Calculated properties

At the r²SCAN on HSE06 geometries level, W on Ga's site in zinc-blende GaP in F-43m (charge +1, spin 1, about Td symmetry, nucleus: P with 1 W at 2.36 Å and 3 Ga at 2.40 Å, 2.36 Å from the atom with the most spin, mean of 4 alike) (remark: the isotropic part lacks core polarization) shows an isotropic ³¹P hyperfine coupling a of -41.7 MHz and an axial ³¹P hyperfine coupling b (A∥ = a + 2b) of -2.80 MHz.
At the HSE06 level, N incorporated on the P sublattice paired with an In monovacancy (N_P–V_In) in cubic InP in F-43m, #216 (charge -2, spin 1/2, about Cs symmetry, nucleus: P with 4 In at 2.56 to 2.58 Å, 4.06 Å from the atom with the most spin, mean of 2 alike) (remark: the isotropic part lacks core polarization) shows an isotropic ³¹P hyperfine coupling a of 35.9 MHz and an axial ³¹P hyperfine coupling b (A∥ = a + 2b) of 14.6 MHz.